Calculated properties

When Cu3Zn2O5 in P2/m, no. 10 is calculated with r2SCAN, the D_calc is 6.05 g/cm^3, the energy relative to competing phases is 65 meV/atom and the cohesive energy per atom is 3.94 eV per atom.
When PtHfIrO6 in P2_1/c, no. 14 is calculated with r2SCAN, the D_calc is 11.12 g/cm^3, the cohesive energy per atom is 5.77 eV per atom and the electronic DOS g(EF) is 0.216 per eV per atom.
When ZnAl2GeSe6 in P-4, no. 81 is calculated with r2SCAN+rVV10, the D_calc is 4.51 g/cm^3, the energy relative to competing phases is 9 meV/atom and the cohesive energy per atom is 3.71 eV per atom.
We ran r2SCAN on Ti3OsIr in P4mm, no. 99 (ISPIN = 1) and found that its D_calc is 11.65 g/cm^3, its cohesive energy per atom is 6.64 eV per atom and its electronic DOS g(EF) is 0.323 per eV per atom.
When Au4MoTe2S2 in P-3, no. 147 (ISPIN = 1) is calculated with r2SCAN+rVV10, the D_calc is 9.34 g/cm^3 and the cohesive energy per atom is 3.65 eV per atom.
When Cs4NaPbNS3 in P-1, no. 2 is calculated with r2SCAN, the D_calc is 4.05 g/cm^3, the energy relative to competing phases is 58 meV/atom and the cohesive energy per atom is 3.01 eV per atom.
When MnCu2 in P4/nmm is calculated with r2SCAN, the D_calc is 8.07 g/cm^3, the energy relative to competing phases is 51 meV/atom, the cohesive energy per atom is 3.68 eV per atom and the electronic DOS g(EF) is 0.34 per eV per atom.
We ran r2SCAN on MnAl2 in C2/c, no. 15 (ISPIN = 1) and found that its D_calc is 4.64 g/cm^3, its cohesive energy per atom is 3.51 eV per atom and its electronic DOS g(EF) is 1.318 per eV per atom.